Computed values

Within vdW-DF-cx, PdScP (F-43m) is found to have a single-crystal elastic constant C44 of 61.49 GPa, a ν$_{H}$ of 0.353, an isotropic aggregate V$_{P}$ of 5.680 km s⁻¹, a polycrystalline shear wave velocity of 2.705 km s⁻¹ and a θ$_{D}$ from elastic constants of 348.1 K.
Ga4AlN5 (I-4) was studied in PET-OMAD-S (machine-learned potential), where its single-crystal elastic constant C44 equals 143.8 GPa, its ν$_{H}$ equals 0.264, its Vickers hardness predicted by an empirical model equals 15.48 GPa, its isotropic aggregate V$_{P}$ equals 7.570 km s⁻¹, its polycrystalline shear wave velocity equals 4.289 km s⁻¹ and its θ$_{D}$ from elastic constants equals 634.7 K.
AlGa$_{2}$In$_{3}$N$_{6}$ (P3m1) was studied in PET-MAD-S 1.6 (machine-learned potential), where its single-crystal elastic constant C44 equals 61.19 GPa, its ν$_{H}$ equals 0.303, its Vickers hardness predicted by an empirical model equals 11.24 GPa, its isotropic aggregate V$_{P}$ equals 6.518 km s⁻¹, its polycrystalline shear wave velocity equals 3.463 km s⁻¹ and its θ$_{D}$ from elastic constants equals 486.8 K.
Within DFT-r2SCAN, chernovite (yttrium arsenate) is found to have a single-crystal elastic constant C44 of 65.96 GPa, a largest normal-mode wavenumber at the simulation cell's Brillouin-zone center of 895.2 cm⁻¹, a ν$_{H}$ of 0.315, an isotropic aggregate V$_{P}$ of 6.779 km s⁻¹, a polycrystalline shear wave velocity of 3.522 km s⁻¹ and a θ$_{D}$ from elastic constants of 497.1 K.
Within DFT-r2SCAN, SnPtSc (F-43m) is found to have a single-crystal elastic constant C44 of 42.09 GPa, a ν$_{H}$ of 0.336, an isotropic aggregate V$_{P}$ of 4.397 km s⁻¹, a polycrystalline shear wave velocity of 2.186 km s⁻¹ and a θ$_{D}$ from elastic constants of 261.8 K.
Cu$_{3}$Rh$_{2}$ (R-3m) was studied in PET-MAD-S 1.6 (machine-learned potential), where its single-crystal elastic constant C44 equals 69.84 GPa, its ν$_{H}$ equals 0.292, its isotropic aggregate V$_{P}$ equals 5.106 km s⁻¹, its polycrystalline shear wave velocity equals 2.769 km s⁻¹ and its θ$_{D}$ from elastic constants equals 394.8 K.
Cd$_{2}$ZnSeTe$_{2}$ (P3m1) was studied in DFT-PBEsol, where its single-crystal elastic constant C44 equals 14.16 GPa, its ν$_{H}$ equals 0.349, its isotropic aggregate V$_{P}$ equals 3.381 km s⁻¹, its polycrystalline shear wave velocity equals 1.626 km s⁻¹ and its θ$_{D}$ from elastic constants equals 174.9 K.
Zn6SeTe5 (P-4m2) was studied in PET-OMat-S (machine-learned potential), where its single-crystal elastic constant C44 equals 29.05 GPa, its ν$_{H}$ equals 0.291, its isotropic aggregate V$_{P}$ equals 3.682 km s⁻¹, its polycrystalline shear wave velocity equals 1.998 km s⁻¹ and its θ$_{D}$ from elastic constants equals 217.2 K.
Within PET-OMat-S (machine-learned potential), Co$_{3}$CdO$_{4}$ (R3m) (remark: not the ground state) is found to have a single-crystal elastic constant C44 of 19.53 GPa, a ν$_{H}$ of 0.400, an isotropic aggregate V$_{P}$ of 5.157 km s⁻¹, a polycrystalline shear wave velocity of 2.108 km s⁻¹ and a θ$_{D}$ from elastic constants of 299.5 K.
Within PET-MAD-S 1.6 (machine-learned potential), Pd$_{5}$ScSi (P4/mmm) is found to have a single-crystal elastic constant C44 of 54.79 GPa, a ν$_{H}$ of 0.321, an isotropic aggregate V$_{P}$ of 4.750 km s⁻¹, a polycrystalline shear wave velocity of 2.438 km s⁻¹ and a θ$_{D}$ from elastic constants of 325.9 K.
Zn$_{2}$Mg$_{2}$Sr (I4/mmm) was studied in PET-MAD-S 1.6 (machine-learned potential), where its single-crystal elastic constant C44 equals 26.56 GPa and its ν$_{H}$ equals 0.308.
PtMgAs (F-43m) was studied in DFT-HSE06, where its single-crystal elastic constant C44 equals 36.66 GPa, its ν$_{H}$ equals 0.370, its isotropic aggregate V$_{P}$ equals 4.176 km s⁻¹, its polycrystalline shear wave velocity equals 1.897 km s⁻¹ and its θ$_{D}$ from elastic constants equals 240.9 K.
Within DFT-PBEsol, ZrBa$_{2}$S$_{2}$Te$_{2}$ (I4/mmm) is found to have a single-crystal elastic constant C44 of 13.63 GPa, a ν$_{H}$ of 0.283, an isotropic aggregate V$_{P}$ of 3.961 km s⁻¹, a polycrystalline shear wave velocity of 2.177 km s⁻¹ and a θ$_{D}$ from elastic constants of 231.4 K.
Within PET-OMAD-S (machine-learned potential), AgCu$_{3}$YMg (R3m) is found to have a single-crystal elastic constant C44 of 39.52 GPa, a ν$_{H}$ of 0.303, an isotropic aggregate V$_{P}$ of 4.624 km s⁻¹, a polycrystalline shear wave velocity of 2.458 km s⁻¹ and a θ$_{D}$ from elastic constants of 323.4 K.
Within PET-OMat-S (machine-learned potential), FePtCaSi$_{2}$ (I-4m2) is found to have a single-crystal elastic constant C44 of 74.91 GPa, a ν$_{H}$ of 0.253, an isotropic aggregate V$_{P}$ of 5.617 km s⁻¹, a polycrystalline shear wave velocity of 3.228 km s⁻¹ and a θ$_{D}$ from elastic constants of 420.7 K.
Within PET-MAD-S 1.6 (machine-learned potential), InCuMg$_{2}$S$_{4}$ (I-42m) is found to have a single-crystal elastic constant C44 of 33.15 GPa, a ν$_{H}$ of 0.343, an isotropic aggregate V$_{P}$ of 5.252 km s⁻¹, a polycrystalline shear wave velocity of 2.571 km s⁻¹ and a θ$_{D}$ from elastic constants of 306.9 K.